At the DFT-r2SCAN level, the Sn_{Ga}-Al_{Ga} complex in GaN (charge state +1) shows a Bader atomic charge at a single N site (distance to defect centre: 3.5 Å) of -1.60 e, an average Bader charge of 2 Ga atoms 3.5 Å from the defect center of 1.62 e, a Bader atomic charge at a single N site (distance to defect centre: 3.6 Å) of -1.62 e, an average Bader charge of 4 Ga atoms 4.2 Å from the defect center of 1.62 e and a Bader atomic charge at a single Ga site (distance to defect centre: 4.7 Å) of 1.62 e.